Task: estimate the rev-vdW-DF2 result for the transition state for diffusion of N into the Ru(10-10) surface (the most weakly bound atom of an adsorbed layer of 4.3 N atoms/nm² (3 per cell), with the others left on the surface, between its most stable site on the surface and that up to 2.15 Å deep).
Answer: N vib. freq. (fixed host, lower of 2 modes ⊥ to path) 556 cm^-1 and frozen-host vibration frequency of the nitrogen atom for the harder of its two modes transverse to the path 796 cm^-1

Q: What does rev-vdW-DF2 give for the TS geometry for migration of atomic nitrogen into Cu(110) (N areal density 1.8 nm⁻², path endpoints: lowest-energy subsurface sites ≤ 2.15 Å and 2.15–4.3 Å deep) (remark: a whole plane shifted sideways, so it may depend on the slab's size)?
A: The N vib. freq. (fixed host, lower of 2 modes ⊥ to path) is 285 cm^-1 and the frozen-host vibration frequency of the nitrogen atom for the harder of its two modes transverse to the path is 666 cm^-1.

Task: estimate the r²SCAN result for an extra N atom in amorphous Ti37Al27C36 (in one cell, at the most stable site, with nearby atoms Al 2.06, Ti 2.06, Ti 2.09, Ti 2.09, Ti 2.10, Ti 2.14 Å away) (remark: a most stable site has a host atom moved to another place, and a lower one may have been missed; a learned potential made the glass).
Answer: N vibrational frequency (frozen host, lowest of three modes) 430 cm^-1, middle of the three N normal-mode frequencies in a rigid host 545 cm^-1 and vibration frequency of the stiffest of the three nitrogen modes in a static host 569 cm^-1

Task: estimate the rev-vdW-DF2 result for the transition state for diffusion of N into the Mo/Si-terminated tetragonal MoSi2(110) surface (N coverage 9.3 nm⁻² (5 per cell), least strongly bound atom between its lowest-energy surface and subsurface (depth ≤ 2.15 Å) sites, others stay on the surface) (remark: the layer reconstructs the surface, and other reconstructions may be lower; a whole plane shifted sideways, so it may depend on the slab's size).
Answer: N vib. freq. (fixed host, lower of 2 modes ⊥ to path) 428 cm^-1 and frozen-host vibration frequency of the nitrogen atom for the harder of its two modes transverse to the path 740 cm^-1